Simulation summary

| formula | space group | functional | remark | mixing enthalpy with respect to I-42m Cu2CdSnS4 and I-42m Cu2CdHfS4 [meV per atom] |
|---|---|---|---|---|
| SnHfCd2Cu4S8 | Amm2, #38 | TPSS | doubtful: it includes the strain energy of another functional's geometry | 0.602 |